Calculated properties

At the rev-vdW-DF2//r²SCAN+rVV10 level, the reaction Zr(CH3COO)3* + F* → Zr vacancy + ZrF(CH3COO)3(g) at a top Zr atom (originally bonded to 6 F) on (100)-oriented β-ZrF4 surface (1.54 nm² cell) (remark: not checked against measurements) shows an E_des of the etch product of 3.93 eV.

At the HSE06 level, Pd on Cd's site in Mg3CdTe4 [P-43m] (an ordered alloy) shows a ZPL (e⁻ capture at q = 0) of 1.52 eV, a reorganization energy for electron capture by the q = 0 defect of 0.23 eV, a mean phonon energy ħω for electron capture at q = 0 of 26 meV, a lower-bound Huang-Rhys factor for capture of an electron by the defect with charge 0 of 8.8, a classical ΔE_b for nonradiative electron capture at charge 0 of 1.76 eV and an emission peak energy for radiative electron capture in charge state 0 of 1.28 eV.

According to r²SCAN on HSE06 geometries, the W_Hf defect in ferroelectric orthorhombic HfO2 (charge +1, spin 1/2, about C1 symmetry, nucleus: Hf with 7 O at 2.03 to 2.26 Å, 3.47 Å from the atom with the most spin) (remark: the electron may be partly the host's own) has a ∫(ρ↑ − ρ↓) dV over the atom's Voronoi cell of 0.003 electrons.

According to r2SCAN, an H atom (neighbours Ga at 1.74 Å (which has 4 O), In at 1.91 Å (5 O); nearest O at 2.36 and 2.38 Å) at interstitial H (charge -1; as H on metal; nearest metals Ga at 1.7 Å, In at 1.9 Å, Ga at 2.9 Å, Ga at 3.0 Å and In at 3.5 Å) in amorphous In-Ga-O with In:Ga = 1:1 (remark: such values missed their lab check, which had only other elements; a learned potential made the glass; usually not the lowest form at this charge) has a ²H quadrupolar coupling constant (C_Q) of 0.042 MHz and an asymmetry η_Q of the quadrupole coupling tensor of 0.70.

At the r2SCAN level, an O atom (of a hydroxyl; neighbours Ga at 1.95 Å (which has 4 O), In at 2.33 Å (6 O), In at 2.34 Å (6 O); H at 0.978 Å; 0.98 Å from the defect) at an O vacancy holding two H (charge +2; as one H on metal and a hydroxyl; the missing O was bonded to 4 In; nearest metals In at 2.1 Å, In at 2.2 Å, In at 2.5 Å, In at 2.6 Å and Ga at 3.6 Å) in amorphous In-Ga-O with In:Ga = 2:1 (remark: not checked against measurements; a learned potential made the glass; without the cell's charged background, about 0.2 eV higher per unit of positive charge; with the core hole its sign may differ) shows an initial-state O 1s binding energy relative to the average for oxygen in the defect-free film of 1.15 eV and a ΔE_B(O 1s, initial state) with respect to the same site in the defect-free cell of 1.69 eV.

At the ωB97M-V//ωB97X-D3(BJ) level, gaseous Co(CO)2(NO)(OH2) (name: aquadicarbonyl(nitrosyl)cobalt) (remark: spin-contaminated) shows a Co 3d character of the orbital vacated on vertical ionization of 46 %, a N 2p character of the orbital vacated on vertical ionization of 22 %, an O 2p character of the orbital vacated on vertical ionization of 20 %, a C 2p character of the orbital vacated on vertical ionization of 9 % and a root-mean-square radius of the orbital emptied on vertical ionisation of 1.6 Å.

At the DD-r²SCAN level, the (Al_Zr + H_i) complex in ZrHfO4 [Pc] (net spin 1 μB at charge -1 and 0 μB at charge -2, in a metastable form at charge -2) (remark: one charge is never the lowest (negative U); such values missed their lab check) shows a Franck–Condon energy E_FC in final charge state -1, from the ground-state geometry of initial charge state -2 of 0.98 eV, a HR factor, q = -1, starting at the q = -2 geometry of 30, an effective vibrational quantum ħΩ at charge -1 along the generalized coordinate Q between charge states -1 and -2 of 26 meV and an effective vibrational quantum ħΩ at charge -2 along the generalized coordinate Q between charge states -1 and -2 of 30 meV.

At the r²SCAN + T-matrix and Boltzmann transport level, the Fe_C defect in 3C-SiC [F-43m] (charge +3, 3 unpaired electrons, Fe relaxed off the site, like an interstitial beside a vacancy, no free-carrier scattering, 1e20 defects/cm³, 300 K, relaxation-time approximation) (remark: this method missed its lab check on dopants that give free carriers; the defect's scattering is probably a little low; leaves out scattering by the defect's spin or reorientation; may not be converged in the phonon mesh) shows an upper cutoff frequency for 50% of the cumulative phonon thermal conductivity of 1.9 THz and a MFP below which phonons contribute 50% of the lattice thermal conductivity of 4200 nm.